When RuO(dmpd) adsorbed on Ru(0001) (dmpd: 2,4-dimethylpentadienyl) is calculated with optB88-vdW//rev-vdW-DF2 (remark: the same calculation in rev-vdW-DF2 missed its lab check), the formation energy (against Ru(s), CH4(g), H2O(g) and H2(g)) is 5.21 eV.
When F_O in amorphous In-Ga-Zn-O (In:Ga:Zn = 1:2:1) (O site, d(O–Ga) = 1.85, 1.86 Å and d(O–In) = 2.22 Å in the pristine structure, EF = E_CBM, chemical potentials from ½F2 and ½O2) is calculated with r²SCAN (remark: a learned potential made the glass; not checked against measurements; one site in one model; in a larger cell the conduction band may take its electrons), the formation energy (charge -1) is 0.60 eV.
We ran r2SCAN+rVV10 on a vacant O site near the amorphous SiO2/monolayer MoS2 interface (in a-SiO2, 1.8 Å from interface 1, site bonded to 2 Si, EF at the monolayer MoS2 VBM, referenced to molecular O2) (remark: one site in one model; not checked against measurements) and found that its formation energy (charge 0) is 5.87 eV.
We ran r2SCAN+rVV10//rev-vdW-DF2 on Co(CH3CH(CH2)NC(CH3)NCH(CH3)CH3)(iPr-amd) adsorbed on Co(0001) (iPr-amd: N,N'-diisopropylacetamidinate) (remark: the same calculation in rev-vdW-DF2 missed its lab check; its magnetic state may differ from rev-vdW-DF2's) and found that its formation energy (against Co(s), CH4(g), NH3(g) and H2(g)) is 13.50 eV.
We ran RPBE//rev-vdW-DF2 on atomic C adsorbed on Al/Sc-terminated Al3Sc(111) precovered with 13.8 N per nm² (1.16 nm² cell) (remark: the same calculation in rev-vdW-DF2 missed its lab check on clean surfaces; the surface itself rearranges; the layer rearranges into a higher form than its reference, and a lower one may exist; an adsorbed atom has sunk below the surface; an adsorbed state may be short-lived; the layer has a lower arrangement that the search missed; the layer is metastable) and found that its formation energy (against CH4(g) and H2(g)) is 3.02 eV and its change in adsorption energy from the clean surface (positive if weaker) is 1.18 eV.
When CH3N(CH)CH2* on Mo(110) is calculated with RPBE//rev-vdW-DF2 (remark: the same calculation in rev-vdW-DF2 missed its lab check), the formation energy (against CH4(g), NH3(g) and H2(g)) is 3.60 eV.
When an interstitially incorporated O2 molecule in amorphous indium-zinc oxide (In:Zn molar ratio of 1:2) (at a site beside a void where it rests at charge 0 as a triplet O2 molecule, with O bonded to In at 2.52 Å, In at 2.55 Å, and O bonded to Zn at 2.49 Å, Fermi level at the conduction band minimum, against O2 gas) is calculated with HSE06 (relaxed in HSE06) (remark: a learned potential made the glass; not checked against measurements, and a related check on crystals missed; without dispersion; one site in one model), the formation energy (charge 0) is 1.71 eV and the formation energy (charge -1) is 0.96 eV.
When N_O in amorphous In-Zn oxide (In:Zn = 1:1) (fourfold O site in the pristine host with Zn at 1.97 Å and In at 2.17, 2.17 and 2.22 Å, EF = EC, ½N2 and ½O2 as references) is calculated with r²SCAN (remark: a learned potential made the glass; not checked against measurements, and a related check on crystals missed; a single hole may be bound too weakly; one site in one model), the formation energy (charge 0) is 4.97 eV.